We ran WC on N-melilite La2Si3N4O3(100) (d_slab = 11.7 Å) (remark: doubtful: it includes the strain energy of another functional's geometry) and found that its surface energy is 2.3 J/m2. When WSiC2(010) in Pmn2_1 (d_slab = 13.3 Å) is calculated with MACE-MPA-0 (machine-learned potential), the surface energy is 3.1 J/m2.